Task: estimate the DFT (PBEsol) result for tetragonal CuHg2BS4 (I-4).
Answer: Hill shear modulus 29.66 GPa, VRH Young's modulus 79.65 GPa, C11 115.4 GPa, C12 73.70 GPa and C13 71.12 GPa

Task: estimate the MACE-MPA-0 (machine-learned potential) result for TcAgF6 (R-3).
Answer: Hill shear modulus 4.43 GPa, VRH Young's modulus 11.47 GPa, C11 17.50 GPa, C12 2.13 GPa, C13 6.97 GPa and C33 17.07 GPa

Task: estimate the PET-OMat-S (machine-learned potential) result for trigonal Cd3Zn5S8 (P3m1).
Answer: Hill shear modulus 25.34 GPa, VRH Young's modulus 66.76 GPa, C11 94.01 GPa, C12 45.54 GPa, C13 37.89 GPa and C33 118.9 GPa

Task: estimate the PET-OMat-S (machine-learned potential) result for tetragonal PtAu2Zn (P4mm).
Answer: Hill shear modulus 28.74 GPa, VRH Young's modulus 80.89 GPa, C11 193.0 GPa, C12 118.0 GPa, C13 134.1 GPa and C33 155.2 GPa

Task: estimate the PET-MAD-S 1.6 (machine-learned potential) result for trigonal BaYPd2Ga2 (P-3m1).
Answer: Hill shear modulus 21.29 GPa, VRH Young's modulus 57.41 GPa, C11 108.5 GPa, C12 54.94 GPa, C13 48.47 GPa and C33 68.17 GPa

Task: estimate the PET-OMAD-S (machine-learned potential) result for monoclinic Mg6SeSTe4 (C2/m).
Answer: Hill shear modulus 32.47 GPa, VRH Young's modulus 80.98 GPa, Poisson's ratio (Hill) 0.247, vL (polycrystal) 4.607 km/s, transverse elastic wave velocity in the polycrystal 2.670 km/s and θD from elastic constants 308.8 K

Task: estimate the PET-MAD-S 1.6+D3(BJ) (machine-learned potential) result for rhombohedral Sb2S2Se (R-3m).
Answer: Hill shear modulus 20.35 GPa, VRH Young's modulus 51.45 GPa, C11 75.55 GPa, C12 23.99 GPa, C13 23.19 GPa and C33 45.24 GPa

Q: What does DFT (PBEsol) give for orthorhombic Rb2PdTeSe (Imm2)?
A: The Hill shear modulus is 10.32 GPa, the VRH Young's modulus is 27.35 GPa, the Poisson's ratio (Hill) is 0.325, the vL (polycrystal) is 2.792 km/s and the transverse elastic wave velocity in the polycrystal is 1.422 km/s.

Task: estimate the PET-OMat-S (machine-learned potential) result for Nb2PtNi (I4/mmm).
Answer: Hill shear modulus 83.39 GPa, VRH Young's modulus 219.8 GPa, C11 253.3 GPa, C12 203.7 GPa, C13 138.0 GPa and C33 342.9 GPa

Q: What does EAM (force field) give for orthorhombic MgCuAl (Cmcm)?
A: The Hill shear modulus is 19.73 GPa, the VRH Young's modulus is 54.32 GPa, the Poisson's ratio (Hill) is 0.377, the vL (polycrystal) is 5.227 km/s, the transverse elastic wave velocity in the polycrystal is 2.325 km/s and the θD from elastic constants is 301.3 K.

Task: estimate the PET-OMat-S (machine-learned potential) result for tetragonal MgCu2GeSe4 (I-42m).
Answer: Hill shear modulus 23.28 GPa, VRH Young's modulus 61.33 GPa, C11 76.36 GPa, C12 48.77 GPa, C13 45.09 GPa and C33 72.79 GPa

Task: estimate the HISS result for orthorhombic K2CaCdBiSb (I2_12_12_1).
Answer: Hill shear modulus 12.99 GPa, VRH Young's modulus 32.44 GPa, frequency of the highest optical mode at Γ in the computed cell 207.7 cm-1, ΔE_mix vs. P-4m2 K2CaCdSb2 and P-4m2 K2CaCdBi2 1.152 meV atom⁻¹, Poisson's ratio (Hill) 0.249 and vL (polycrystal) 2.994 km/s

Q: What does DFT (PBEsol) give for tetragonal Rb2GaF5 (P4/mmm)?
A: The Hill shear modulus is 13.68 GPa, the VRH Young's modulus is 34.71 GPa, the C11 is 41.40 GPa, the C12 is 5.21 GPa and the C13 is 14.85 GPa.

Task: estimate the DFT (PBEsol) result for monoclinic YPb2BiO6 (C2/m).
Answer: Hill shear modulus 51.38 GPa, VRH Young's modulus 135.1 GPa, Poisson's ratio (Hill) 0.314, vL (polycrystal) 4.607 km/s and transverse elastic wave velocity in the polycrystal 2.398 km/s

Task: estimate the BEEF-vdW result for hexagonal WAs2 (P-6m2).
Answer: Hill shear modulus 51.97 GPa, VRH Young's modulus 133.2 GPa, C11 146.4 GPa, C12 56.74 GPa, C13 70.90 GPa and C33 266.5 GPa

Q: What does DFT (PBEsol) give for trigonal ZnHg5S2Te4 (P3m1)?
A: The Hill shear modulus is 15.08 GPa, the VRH Young's modulus is 40.84 GPa, the C11 is 70.79 GPa, the C12 is 35.24 GPa, the C13 is 32.13 GPa and the C33 is 80.05 GPa.

Q: What does PET-OMat-S (machine-learned potential) give for orthorhombic Ta3W6NbCo2 (Immm)?
A: The Hill shear modulus is 80.09 GPa, the VRH Young's modulus is 215.0 GPa, the Poisson's ratio (Hill) is 0.342, the vL (polycrystal) is 4.561 km/s, the transverse elastic wave velocity in the polycrystal is 2.233 km/s and the θD from elastic constants is 296.4 K.

Task: estimate the SevenNet-0 (machine-learned potential) result for Sr3Lu4O9 (R3).
Answer: Hill shear modulus 53.06 GPa, VRH Young's modulus 138.2 GPa, C11 205.2 GPa, C12 95.21 GPa, C13 57.63 GPa and C33 218.2 GPa

Q: What does MACE-MPA-0 (machine-learned potential) give for Li2PbGeTe2SSe (Cm)?
A: The Hill shear modulus is 9.91 GPa, the VRH Young's modulus is 25.00 GPa, the frequency of the highest optical mode at Γ in the computed cell is 324.6 cm-1, the ΔE_mix vs. Cm Li2PbGeS3Se and Cm Li2PbGeTe3Se is 10.01 meV atom⁻¹, the Poisson's ratio (Hill) is 0.261 and the vL (polycrystal) is 2.484 km/s.

Task: estimate the PET-OMAD-S (machine-learned potential) result for tetragonal In5P4As (I-4m2).
Answer: Hill shear modulus 30.25 GPa, VRH Young's modulus 78.20 GPa, C11 110.4 GPa, C12 28.74 GPa, C13 49.90 GPa and C33 87.54 GPa

Task: estimate the DFT (PBEsol) result for LaNbO4 (P2/c).
Answer: Hill shear modulus 58.81 GPa, VRH Young's modulus 155.6 GPa, Poisson's ratio (Hill) 0.323, vL (polycrystal) 6.088 km/s and transverse elastic wave velocity in the polycrystal 3.112 km/s

Task: estimate the DFT (PBEsol) result for monoclinic Ca2Si3O8 (C2/m).
Answer: Hill shear modulus 74.97 GPa, VRH Young's modulus 195.4 GPa, Poisson's ratio (Hill) 0.303, vL (polycrystal) 8.582 km/s and transverse elastic wave velocity in the polycrystal 4.561 km/s

Q: What does PET-OMat-S (machine-learned potential) give for orthorhombic TaPt2Cu (Pmmm)?
A: The Hill shear modulus is 92.26 GPa, the VRH Young's modulus is 244.1 GPa, the Poisson's ratio (Hill) is 0.323, the vL (polycrystal) is 4.506 km/s, the transverse elastic wave velocity in the polycrystal is 2.304 km/s and the θD from elastic constants is 310.5 K.

Task: estimate the MACE-MPA-0+D3(BJ) (machine-learned potential) result for monoclinic MgVO2 (C2/m).
Answer: Hill shear modulus 84.38 GPa, VRH Young's modulus 219.5 GPa, Poisson's ratio (Hill) 0.301, vL (polycrystal) 8.260 km/s, transverse elastic wave velocity in the polycrystal 4.411 km/s and θD from elastic constants 675.0 K

Q: What does r2SCAN meta-GGA give for Al2BP3 (I-4m2)?
A: The Hill shear modulus is 66.39 GPa, the VRH Young's modulus is 164.9 GPa, the C11 is 199.7 GPa, the C12 is 34.55 GPa and the C13 is 72.13 GPa.

Task: estimate the PET-MAD-S 1.6+D3(BJ) (machine-learned potential) result for rhombohedral HgPbCl6 (R-3).
Answer: Hill shear modulus 5.70 GPa, VRH Young's modulus 16.05 GPa, C11 40.00 GPa, C12 23.66 GPa, C13 21.24 GPa and C33 51.23 GPa

Task: estimate the PET-OMAD-S (machine-learned potential) result for cubic TiAuIn (F-43m).
Answer: Hill shear modulus 52.08 GPa, VRH Young's modulus 136.6 GPa, C11 170.9 GPa, C12 95.39 GPa, C44 64.60 GPa and Poisson's ratio (Hill) 0.311

Q: What does WC give for tetragonal BaCaMo2O8 (I-4)?
A: The Hill shear modulus is 27.99 GPa, the VRH Young's modulus is 74.26 GPa, the frequency of the highest optical mode at Γ in the computed cell is 887.5 cm-1, the Poisson's ratio (Hill) is 0.327, the vL (polycrystal) is 4.815 km/s and the transverse elastic wave velocity in the polycrystal is 2.443 km/s.

Task: estimate the PET-OMAD-S+D3(BJ) (machine-learned potential) result for rhombohedral Rb3K2AgSb2 (R-3m).
Answer: Hill shear modulus 8.68 GPa, VRH Young's modulus 22.44 GPa, C11 35.84 GPa, C12 12.84 GPa, C13 5.80 GPa and C33 41.65 GPa

Task: estimate the PET-OMat-S (machine-learned potential) result for Cd3HgSn4S4 (Cm).
Answer: Hill shear modulus 8.68 GPa, VRH Young's modulus 23.25 GPa, frequency of the highest optical mode at Γ in the computed cell 238.0 cm-1, Poisson's ratio (Hill) 0.339, vL (polycrystal) 2.443 km/s and transverse elastic wave velocity in the polycrystal 1.206 km/s

Task: estimate the PET-OMat-S (machine-learned potential) result for orthorhombic SrCaCo4Ge4 (Cmmm).
Answer: Hill shear modulus 52.24 GPa, VRH Young's modulus 128.7 GPa, Poisson's ratio (Hill) 0.231, vL (polycrystal) 4.848 km/s, transverse elastic wave velocity in the polycrystal 2.866 km/s and θD from elastic constants 367.1 K

Task: estimate the DFT (PBEsol) result for tetragonal CsCaAs (P4/nmm).
Answer: Hill shear modulus 11.48 GPa, VRH Young's modulus 29.32 GPa, C11 45.40 GPa, C12 7.25 GPa and C13 14.47 GPa